Calculated properties

TaOBr3 (space group P4_2/mnm)
functional: r²SCAN+rVV10
formation energy: -1.65 eV per atom

ordered Ga1.5Al1.5O4 (space group Cm)
functional: r²SCAN, at 300 K with vibrations
volume at 300 K with vibrations by r2SCAN: 11.04 Å³ per atom